Computed values

intermetallic TiNb2Ga3 in Cmmm, #65
functional: r2SCAN
density of states N(E) averaged over approximately EF ± 0.2 eV: 0.413 states/eV per atom
GH: 58.57 GPa
VRH-averaged elastic modulus E: 155.3 GPa
isotropic Poisson ratio (VRH): 0.326
longitudinal acoustic velocity (polycrystalline average): 5.441 km/s
shear sound speed (polycrystalline): 2.766 km/s

ordered Ge0.2Si0.8 in I4_1/amd, #141
functional: HSE06
theoretical band gap Eg: 1.01 eV
lab value: Ge0.2Si0.8 (alloy, amorphous): optical gap 1.62 eV (film, hydrogenated (a-Si1-xGex:H), glow discharge)